Computed values

HSE06 run on a-InGaZnO₄ obtained at a quenching rate of 3 K ps⁻¹, O vacancy (charge +1; the missing O was bonded to 1 In, 1 Ga and 1 Zn; nearest metals In at 2.0 Å, Zn at 2.0 Å, Ga at 2.6 Å, Ga at 3.2 Å and In at 3.8 Å) (remark: not checked against measurements; a learned potential made the glass; it may ionize in a larger cell) finished: energy relative to the average of the two neighboring charge states (positive if this form is never stable) = 0.84 eV